{"formula": "AgTlTe", "sg": "Pnma", "case": "+1.6% biaxial strain in the (001) plane", "xc": "PET-OMat-S (machine-learned potential)", "strain energy per atom [meV atom⁻¹]": 1.362, "average in-plane stress (σxx + σyy)/2 (tensile > 0) [GPa]": 0.464}
{"formula": "4H-zinc sulphide", "case": "under uniaxial strain of +2% in the [11-20] direction, other dimensions fixed", "xc": "PBEsol", "strain energy per atom [meV atom⁻¹]": 2.982, "longitudinal stress in uniaxial tension (+) or compression (−) [GPa]": 2.453}
{"formula": "Na2LaBiS4 (sodium lanthanum bismuth sulfide)", "sg": "No. 10", "case": "under uniaxial strain of +1.5% in the [100] direction, other dimensions fixed", "xc": "PBEsol", "strain energy per atom [meV atom⁻¹]": 0.947, "longitudinal stress in uniaxial tension (+) or compression (−) [GPa]": 0.822}
{"formula": "TiRh2Al3 intermetallic", "sg": "No. 123", "case": "ε_biax = +1.5% in the (001) plane", "xc": "PET-OMat-S (machine-learned potential)", "strain energy per atom [meV atom⁻¹]": 4.456, "average in-plane stress (σxx + σyy)/2 (tensile > 0) [GPa]": 3.226}
{"formula": "ordered Ge0.25Si0.75", "sg": "No. 115", "case": "ε_biax = -1.5% in the (001) plane", "xc": "r2SCAN", "strain energy per atom [meV atom⁻¹]": 5.309, "average in-plane stress (σxx + σyy)/2 (tensile > 0) [GPa]": -2.758}
{"formula": "B2Al4AsSb5", "sg": "No. 156", "case": "[0001], [1-100] shear strain component = +2.25%", "xc": "PET-OMAD-S (machine-learned potential)", "strain energy per atom [meV atom⁻¹]": 0.988, "tangential stress [GPa]": 0.588}
{"formula": "B4N3As", "sg": "No. 156", "case": "ε_biax = -1.2% in the (0001) plane", "xc": "PET-MAD-S 1.6 (machine-learned potential)", "strain energy per atom [meV atom⁻¹]": 2.712, "average in-plane stress (σxx + σyy)/2 (tensile > 0) [GPa]": -4.741}
{"formula": "corundum V2O3", "sg": "R-3c", "case": "-3% biaxial strain in the (10-10) plane", "xc": "HSE06", "remark": "doubtful", "strain energy per atom [meV atom⁻¹]": 19.44, "average in-plane stress (σxx + σyy)/2 (tensile > 0) [GPa]": -10.27}
{"formula": "La3In2Ga intermetallic", "sg": "No. 164", "case": "uniaxially strained by +1.5% along [11-20]", "xc": "PET-OMAD-S (machine-learned potential)", "remark": "doubtful: this method may have relaxed the cell to another structure than the given one", "strain energy per atom [meV atom⁻¹]": -4.966, "longitudinal stress in uniaxial tension (+) or compression (−) [GPa]": -1.776}
{"formula": "LaCoH6", "sg": "R-3m", "case": "-1% biaxial strain in the (0001) plane", "xc": "MS2", "strain energy per atom [meV atom⁻¹]": 1.086, "average in-plane stress (σxx + σyy)/2 (tensile > 0) [GPa]": -1.985}
{"formula": "indium tantalate", "sg": "No. 65", "case": "[010], [100] shear strain component = +1.5%", "xc": "r2SCAN", "strain energy per atom [meV atom⁻¹]": 0.260, "tangential stress [GPa]": 0.450}
{"formula": "K3InI4 (potassium indium iodide)", "sg": "No. 139", "case": "uniaxially strained by +2% along [100]", "xc": "r2SCAN", "strain energy per atom [meV atom⁻¹]": 1.583, "longitudinal stress in uniaxial tension (+) or compression (−) [GPa]": 0.548}